DFT results

Ti(CH3NCH2)(N(CH3)2) adsorbed on Si-terminated C54-TiSi2(111); rev-vdW-DF2 (remark: this method missed its lab check); formation energy (against Ti(s), CH4(g), NH3(g) and H2(g)): 1.84 eV
amorphous In-Ga-Zn oxide (In:Ga:Zn = 1:2:1), O atom (bonded to 1 In, 1 Ga and 1 Zn at 1.86 to 2.12 Å), defect-free, quenched sample 4; HSE06 on r2SCAN geometries (remark: such values missed their lab check; a learned potential made the glass); quadrupole coupling C_Q of ¹⁷O: 4.15 MHz
third transition state in the aqueous cleavage of the Si-N bond of Si(NHSiH3)(OH)2-NHSiH3 (a cluster model of silicon nitride) by acid hydrolysis with H3O⁺, 3 further explicit waters, etchant at 1 mol/L, associative path; at this point: H transfer; B3LYP-D4/C-PCM; Si-N distance (bond to the leaving group): 1.802 Å; magnitude of the imaginary frequency: 923 cm-1
the reaction Ru(acac)3* → Ru(acac)2* + acac* on Ru(10-15), acac: acetylacetonate; rev-vdW-DF2 (remark: this method puts whole depositions too far uphill); reaction energy (each species adsorbed separately): -1.65 eV
amorphous InZnO_x (In/Zn = 1/1), O atom (bonded to 2 In and 2 Zn; 3.20 Å from the defect) at an O vacancy holding one H (charge +1; as H on metal; the missing O was bonded to 4 In; nearest metals In at 2.1 Å, In at 2.1 Å, In at 2.4 Å, In at 2.5 Å and In at 3.6 Å); HSE06 on r2SCAN geometries (remark: such values missed their lab check; a learned potential made the glass); quadrupole coupling C_Q of ¹⁷O: -1.97 MHz
reaction Al(CH3)3* → Al(CH3)2* + CH3* on Al-terminated θ-CuAl2(001) precovered with 15.7 Al per nm², in-plane cell area 1.46 nm²; RPBE//rev-vdW-DF2 (remark: the surface itself rearranges; an adsorbed state may be short-lived; the top lies below the separated reactants or products); activation barrier from the adsorbed reactant: -0.12 eV
Au atom adsorbed on the surface of a freestanding 1T-SnSe₂ monolayer; DFT-HSE06 (remark: not checked against measurements); formation energy when neutral (from fcc Au): 1.04 eV
ordered Hf₀.₅Zr₀.₅O₂ in Pc, Ga at the Hf position, polar orthorhombic phase, Hf and Zr in alternate (001) planes, charge 0, spin 1/2, about C1 symmetry, nucleus: Zr with 7 O at 2.01 to 2.36 Å, 2.36 Å from the atom with the most spin; PBEsol on HSE06 geometries (remark: a lower, rearranged state exists); quadrupole coupling eQVzz/h of ⁹¹Zr: -41.5 MHz; net spin on the atom (in its Voronoi cell): -0.006 electrons
transfer of one chlorine atom from adsorbed Mo(NH₃)Cl to the Mo/N-terminated β-Mo₂N(001) surface to leave adsorbed Mo(NH₃); harmonic transition-state theory on optB88-vdW//rev-vdW-DF2 (remark: the same calculation in rev-vdW-DF2 missed its lab check on barriers); log10 of the forward rate constant in s⁻¹ (200 °C): 10.7; log10 of the forward rate constant in s⁻¹ (300 °C): 11.0; log10 of the forward rate constant in s⁻¹ (400 °C): 11.3; log10 of the backward rate constant in s⁻¹ (300 °C, per site at unit coverages): 12.1
a-HfO₂ with an OH site density of 6.7 sites/nm², reaction [C2H5O]* + Hf(NMe2)4 → NMe2* + [C2H5O]Hf(NMe2)3 (Hf(NMe2)4 = tetrakis(dimethylamido)hafnium) at a full inhibitor layer of ethanol (bound by EtOH + OH* → C2H5O* + H2O; 5.9 per nm²), less one molecule per cell,, A = 1.19 nm² per cell; r2SCAN+rVV10 (remark: an unconfirmed saddle; one patch of a glass that a learned potential made); reacting Hf-O distance at the transition state (shorter of two): 2.22 Å; reacting Hf-O distance at the transition state (longer of two): 2.44 Å; reacting N-Hf distance at the transition state (shorter of two): 2.10 Å; reacting N-Hf distance at the transition state (longer of two): 3.24 Å
Ge in Fd-3m, interstitial F at the 30° Shockley partial, Burgers vector 1/6⟨112⟩, line along ⟨110⟩, glide plane (111), core structure: glide set, with its core atoms paired along the line, one defect per 16.1 Å of line; DFT-r2SCAN; distance from F to its nearest atom (in the bulk, charge -1): 2.42 Å; Löwdin charge of F (in the bulk, charge -1): -0.58 e
clean Si(001)-2×1, reaction GeH4(g) → GeH3* + H* (dissociative adsorption; GeH3 goes to the Si atom and H to the As atom) at the two atoms of one dimer (bare Si and bare As), 2.36 nm² cell; HSE06-D3(BJ)//r2SCAN+rVV10 (remark: r2SCAN+rVV10 missed its lab check on barriers; a lower path may exist; its electronic state is in doubt; other bonds change too; the product isn't quite the equation's); reverse barrier: 0.63 eV
gas-phase ion-pair formation e⁻ + SiMe2(iBu) → SiMe2⁻ + iBu⁺ (rearranged) + e⁻; PBE0-D3(BJ)//ωB97X-D3(BJ) (remark: not checked against measurements); thermochemical threshold energy at 0 K: 8.58 eV
polar orthorhombic (Pca21) HfO₂ with Y on 3.12% of the cation sites and Ta on 3.12% of the cation sites, zero external stress, one Hf₃₀YTaO₆₄ SQS supercell, one domain, index 1 for the long axis and 3 for the polar axis, pointing along P relative to fluorite; r2SCAN+rVV10 (remark: not checked against measurements); elastic constant C11: 402 GPa; elastic constant C22: 414 GPa; elastic constant C33: 400 GPa; elastic constant C23: 134 GPa; elastic constant C13: 118 GPa; elastic constant C12: 156 GPa
As_In defect in a free-standing InSe monolayer; r2SCAN+rVV10 (remark: a lower bound, as the guest's own compounds aren't counted; not checked against measurements); formation energy when neutral (In-rich, with As from solid As): 2.35 eV; formation energy when neutral (Se-rich, with As from solid As): 1.15 eV
α-cristobalite SiO₂(101) slab terminated by 4.9 single Si–OH groups per nm² of surface, etch step (*O)3ZrF + HF(g) → (*O)2ZrF2···*OH (HF adding across the Zr-O back bond; Zr in place of the reacting Si atom), simulation cell of 1.63 nm²; r2SCAN+rVV10 (remark: so low a frequency is only rough); lower bound on the transition state's imaginary frequency: 186 cm-1
Cu(111) (clean surface), reaction Ru(tmm)(CO)3 → Ru(tmm)(CO)2* + CO* (Ru(tmm)(CO)3 = tricarbonyl(trimethylenemethane)ruthenium) at a full inhibitor layer of CF3COOH (bound by CF3COOH → C2O2F3* + ½ H2; 6.1 per nm²), A = 1.48 nm² per cell; optB88-vdW//r2SCAN+rVV10 (remark: not checked against measurements; a surface atom is drawn up, over an unknown barrier; an unconfirmed saddle); transition-state energy (relative to the separated reactants): 1.45 eV; activation barrier (from the adsorbed state): 1.89 eV; shift of the transition-state energy by the inhibitor (inhibited less uninhibited surface, each at its best site): 1.49 eV
gas-phase reaction MoCp(allyl)(CO)2 + NH3 → Mo(allyl)(NH2)(CO)2 + CpH; r2SCAN-D4//PBE0-D3(BJ) (remark: not checked against measurements; the saddle lies below the separated products; the barrier from the reactants' complex may be much higher); activation enthalpy at 298 K (one step, from separated reactants): 181.8 kJ/mol
single Ag adatom on clean Si(100)-p(2×2) with buckled dimers, adsorption only, no surface reaction; rev-vdW-DF2 (remark: the same calculation in r2SCAN+rVV10 missed its lab check; may include a change of the surface itself); binding energy against the free atom (positive if bound): 2.39 eV
one F atom replacing one O atom in amorphous In-Ga-Zn oxide (In:Ga:Zn atomic ratio 2:3:1), at an O position whose bonds measured 1.86 and 1.87 Å to Ga and 2.30 Å to In before the defect was introduced; HSE06 (relaxed in HSE06) (remark: a learned potential made the glass; not checked against measurements; one site in one model); transition level below conduction band (+1/-1): -0.54 eV
anatase TiO₂ in I4₁/amd, Al at the Ti position, charge +1, spin 1, about Cs symmetry, nucleus: Al with 6 O at 1.87 to 2.06 Å, part of the defect, 1.98 Å from the atom with the most spin; r2SCAN on HSE06 geometries (remark: a lower, rearranged state exists); net spin on the atom (in its Voronoi cell): -0.013 electrons
amorphous SiO2 with one OH group to six Si (modelled as Si36O75H6), one He atom, at one cell's bottleneck, in a ring of 9 Si and 9 O atoms, centred 2.05 Å from the nearest atom of the undisturbed glass, closest contact He to O 2.33 Å; r2SCAN+rVV10 (remark: the glass is a bond-switching model); length of the hop over the barrier: 5.0 Å; largest net move of an atom of the glass in the hop over the barrier: 0.5 Å; barrier of that single hop from its shallower side (at coarser settings): 0.15 eV; barrier of that single hop from its deeper side (at coarser settings): 0.33 eV
α-Al₂O₃ in R-3c, defect pair of C at the O position and Hf at the Al position, charge +1, C1 symmetry, atom: the defect's C, with 1 O, 3 Al and 1 Hf as neighbours; DFT-r2SCAN; on-site force constant (stiffest axis, with all other atoms held): 30.9 eV/Å²; on-site force constant (middle axis, with all other atoms held): 23.9 eV/Å²; on-site force constant (softest axis, with all other atoms held): 13.4 eV/Å²
bond-breaking step that turns adsorbed NHCHCHNH into adsorbed NHCHCHN plus hydrogen adatom on Al/Ni-terminated NiAl(110); optB88-vdW//rev-vdW-DF2 (remark: the same calculation in rev-vdW-DF2 missed its lab check); activation barrier from the adsorbed reactant: 0.93 eV; energy of the transition state relative to the gas-phase reactant: -1.30 eV